{"compound": "LiTiIr2", "space_group": "I4/mmm", "system": "element: Ir", "method": "r2SCAN, initial state alone", "mean Ir 4f7/2 core-electron binding energy (CEBE) neglecting final-state effects [eV]": 59.54, "range of initial-state Ir 4f7/2 binding energies across sites [eV]": 0.14}